DFT results

HSE06+D3(BJ) run on NbSn4S8Se2 in P-3m1, no. 164, chlorine dopant on a selenium site, 1 in every 6 substituted finished: electronic density of states near the Fermi level (within about 0.4 eV) = 0.189 states/eV per atom
r2SCAN+SOC run on MgPt5P in P4/mmm, no. 123, selenium dopant on a phosphorus site, 1 in every 4 substituted finished: electronic density of states near the Fermi level (within about 0.4 eV) = 0.378 states/eV per atom